Computed values

interstitial H in amorphous In-Zn oxide (In:Zn = 1:1) (Fermi level at the conduction band minimum, against ½H2) was studied in r2SCAN meta-GGA (remark: a learned potential made the glass; the activation energy is too high, to judge by measurements), where its standard deviation across samples of the minimum formation energy plus long-range diffusion barrier, charge +1 equals 0.06 eV.
Within HSE06 hybrid DFT, the Au_Si–Al_Si center in diamond cubic elemental silicon [Fd-3m] (charge +1, spin 1/2, about Cs symmetry, nucleus: Si with 3 Si at 2.34 to 2.36 Å and 1 Au at 2.42 Å, with the most spin) (remark: the isotropic part lacks core polarization) is found to have a ²⁹Si isotropic hyperfine coupling constant of -55.5 MHz and a ²⁹Si dipolar hyperfine coupling T (A∥ = a_iso + 2T) of -28.2 MHz.
Within r2SCAN+SOC, MnP-type tungsten monophosphide [Pnma] (r2SCAN-relaxed structure, b < a < c) is found to have an average Fermi velocity of 4.52 ×10⁵ m/s.
A C atom (in C2H6Al; bonded to 3 H and Al) of reacted AlMe3 (split into C2H6Al (on Ge and Si) and CH3 (on Si)) on clean Si0.5Ge0.5(100)-p(2×2) with buckled dimers (surface concentration Γ = 0.82 nm⁻²) was studied in r2SCAN ΔSCF on r2SCAN+rVV10 geometries (remark: its lab check passed, but had no case like this; one random arrangement of the alloy; other products may be lower), where its E_B(C 1s) (adsorbate-free surface E_vac = 0, calibrated to one experimental line) equals 288.75 eV.
a (40-45) twin boundary in TaN with the WC structure was studied in r2SCAN meta-GGA (remark: not checked against measurements; a lower structure may exist), where its work of separation relative to the crystal's relaxed free surfaces equals 4.30 J/m^2.
Within transition-state theory on optB88-vdW//r2SCAN+rVV10, the reaction O-[C3H9Si]* + Hf(MeCp)2Me2 → O-Hf(MeCp)2Me* + [C3H9Si]Me (Hf(MeCp)2Me2 = dimethylbis(methylcyclopentadienyl)hafnium) at a full inhibitor layer of (dimethylamino)trimethylsilane (bound by SiMe3(NMe2) + H* → SiC3H9* + C2H7N; 2.5 per nm²), less one molecule per cell, on amorphous HfO2 with 6.7 OH per nm² (1.19 nm² cell, gas at 10 Pa) (remark: not checked against measurements; a higher saddle may lie on the way; an unconfirmed saddle; one patch of a glass that a learned potential made; with estimated vibrations) is found to have a log10 of net reaction events per site per second at 150 °C, disregarding competing reactions of -30.1, a log10 of net reaction events per site per second at 250 °C, disregarding competing reactions of -24.6 and a log10 of net reaction events per site per second at 350 °C, disregarding competing reactions of -21.1.
Within optB88-vdW//rev-vdW-DF2, the dissociation of adsorbed AlClI3 into adsorbed AlI3 and Cl on the Al/Rh-terminated RhAl(110) surface (remark: the same calculation in rev-vdW-DF2 missed its lab check; only an estimate, as no saddle converged; further bonds break past the saddle) is found to have an activation barrier relative to the adsorbed reactant of 0.62 eV.
Within HSE06 on r2SCAN+rVV10 geometries, the (10-10) 180° domain wall in wurtzite ZnSe (zigzag inversion domain boundary IDB*) (remark: not checked against measurements; small changes of the gap are unreliable) is found to have a computed E_gap (of a single domain, on the supercell's k-mesh) of 2.38 eV, a computed E_gap (with the walls, on the supercell's k-mesh) of 2.42 eV, an E_VBM − E_VBM(single domain) of -0.01 eV and a conduction band edge energy referenced to the single-domain conduction band edge of 0.03 eV.